Simulation summary

Task: estimate the DFT (PBEsol) result for BaPdPb3 (I4mm, No. 107).
Answer: C44 15.20 GPa, Poisson's ratio from the Hill-averaged bulk and shear moduli 0.362, longitudinal sound speed in the polycrystalline material 2.765 km s⁻¹, transverse sound velocity v_t of the polycrystalline aggregate 1.288 km s⁻¹ and Θ_D (elastic) 140.3 K

Q: What does DFT-LDA give for TaIrCo4 (F-43m, No. 216) (remark: doubtful; without LO-TO splitting)?
A: The ω_max(Γ) is 409 1/cm.